Calculated properties

Nb-V-Mn compound Nb₂VMn₃ (P6₃/mmc), spins parallel by WC (remark: doubtful) => volume 13.4 Å³/atom
NaKIn₂O₂ (sodium potassium indium oxide) (Cm) by MACE-MPA-0 (machine-learned potential) => volume 22.4 Å³/atom
Mn-Cu-Zn compound MnCu₄Zn₅ (P4/mmm) by PET-OMat-S (machine-learned potential) => elastic constant C44 80.25 GPa, Poisson's ratio (Hill average) 0.320, longitudinal speed of sound in a polycrystal 4.532 km/s, transverse speed of sound in a polycrystal 2.333 km/s, elastic Debye temperature 330.5 K
Ir5CuAl4 (P4/mmm), -1% biaxial strain in the (001) plane by r²SCAN => lattice constant a 2.957 Å, lattice constant c 15.07 Å, density 14.28 g/cm³, mean distance to the nearest neighbour 2.548 Å, shortest distance from Cu to its first shell of neighbours 2.600 Å, longest distance from Cu to its first shell of neighbours 2.957 Å
Cu₂MgS₄Si (Pmn2₁), -1% biaxial strain in the (001) plane by GGA-PBEsol => hole mass (harmonic mean over directions) 0.742 m_e, energy relative to the unstrained cell 1.761 meV/atom, mean in-plane stress, positive in tension -1.451 GPa
Mo₃InO₉ (molybdenum indium oxide) (P6mm) by MVS => theoretical band gap 0.00 eV
ZrNiGe (zirconium nickel germanide) (Pnma), +1% uniaxial strain along [100] by GGA-PBEsol => volume 15.3 Å³/atom
Mn-Fe-Co compound Mn₅FeCo₄ (P4/mmm) by WC => net magnetic moment 1.88 μB/atom
RbKNaSb (rubidium potassium sodium antimonide) (P6₃mc) by HSE => theoretical band gap 0.86 eV
Al₂AsIn₃N₄ (Imm2), +1.6% biaxial strain in the (001) plane by r²SCAN => volume 15.6 Å³/atom
AuSi4Sb2 (C2/m), -1% biaxial strain in the (001) plane by HSE => theoretical band gap 0.00 eV
Cu4AgAl5 (P4/mmm) by AM05 => volume 13.7 Å³/atom
YScCu₂O₄ (yttrium scandium copper oxide) (P3̄m1), -1.2% biaxial strain in the (0001) plane by HSE => theoretical band gap 3.96 eV
CsAlF₄ (cesium aluminum fluoride) (P4/mbm), on the lattice of RbAlF4 by GGA-PBEsol => mean electronic relative permittivity 2.371, long-wavelength refractive index (mean over directions) 1.540, birefringence (extraordinary less ordinary index) -0.032
Co-Ni-Cu compound CoNi₃Cu₄ (P4̄m2) by GGA-PBEsol => net magnetic moment 0.34 μB/atom
MgPb₄SSe₄ (I4/m), at 1.5 GPa by BEEF-vdW => theoretical smallest direct gap 1.158 eV
Cs2NaScCl6 (P4/mmm), P4/mmm order with 33% unlike pairs by r²SCAN => theoretical band gap 1.75 eV
Ta2NbAl5 (I4/mmm) by TM => density of states within about 0.2 eV of the Fermi level 0.356 states/eV per atom
MoS₂ (molybdenum sulfide) (R3̄m) by r2SCAN-L => density of states within about 0.2 eV of the Fermi level 0.445 states/eV per atom, mean Fermi velocity 3.718 10⁵ m/s
MoZrTi₂O₈ (molybdenum zirconium titanium oxide) (P422), at 3 GPa by GGA-PBEsol => net magnetic moment 0.17 μB/atom
Pb3SnS2Se2 (Pmm2) by r²SCAN => volume 27.8 Å³/atom
Ti-Mn-Fe compound TiMn₂Fe₅ (I4/mmm) by r²SCAN (remark: doubtful) => density of states within about 0.2 eV of the Fermi level 0.764 states/eV per atom, spin polarisation near the Fermi level -47.38 %, largest spin moment on one atom 3.605 μB
Mg₂Sc₂O₅ (magnesium scandium oxide) (P6₃/mmc), -4.5% uniaxial strain along [1-100], other dimensions held by MS2 => theoretical band gap 3.26 eV
Na3CrH6 (C2/m), -0.5% biaxial strain in the (001) plane by r²SCAN => onset of strong absorption (10 per μm) 4.282 eV, reflectance at 589 nm 9.756 %, refractive index at 589 nm 1.908, extinction coefficient at 589 nm 0.000, refractive index at 193 nm 1.677, extinction coefficient at 193 nm 0.959